DFT results

[Ce(C3H2O4)2(H2O)4]⁻ in aqueous solution, square antiprismatic, doublet, ligand bound by 4 carboxyl O; ligand, in any protonation state: malonate
functional: ωB97M-V/SMD//B3LYP-D4 with no outer waters
WBI_min(Ce–O_carboxyl): 0.40
highest WBI among the bonds from Ce to the ligand's carboxyl O atoms: 0.45
WBI_min(Ce–OH2): 0.21
max Wiberg BO for Ce–aqua bonds: 0.27